Formula	Space group	Case	Theory	Remark	Result
LiSnNO	Pca2₁	-	HSE06@PBE	-	calculated energy band gap 2.82 eV
Pt2Se3Te	P3m1	sheet, 3 layers	DFT-LDA	-	near-Fermi-level density of states (DOS, window half-width ≈ 0.2 eV) 0.288 states/eV per atom
(010)-oriented MgZn₂O₃ surface	Imm2	film thickness 19.4 Å	revPBE	-	VBM depth below vacuum 5.98 eV
Fe₂CoNiB₄	Pm	substitutional aluminum on the boron site (next to 2 B, 2 Co, 3 Fe and 2 Ni), dopant: Al, 25%	DFT (PBE)	-	near-Fermi-level density of states (DOS, window half-width ≈ 0.4 eV) 0.617 states/eV per atom; spin polarisation of the electronic states near the Fermi level -22.56 %; total magnetization of the cell 1.784 μB; maximum site-projected spin moment 1.106 μB
(010)-oriented HfWO₄ surface	Cmmm	film thickness 10.5 Å	DFT-LDA	doubtful: it includes the strain energy of another functional's geometry	surface energy 1.13 J m-2
NbFeSb	F-43m	neutral antimony antisite on the niobium site, 24 atoms per supercell, pure elements as reference	DFT (PBE)	-	formation energy E_f 1.71 eV
alpha-SnS	Pnma	nanosheet, 1 layer thick	r2SCAN meta-GGA	doubtful: it includes the strain energy of another functional's geometry	enthalpy of formation -0.41 eV atom⁻¹
ZrN	-	(10-10)-oriented film, t ≈ 8 Å, outermost N atoms replaced with P	DFT (PBE)	-	near-Fermi-level density of states (DOS, window half-width ≈ 0.2 eV) 0.458 states/eV per atom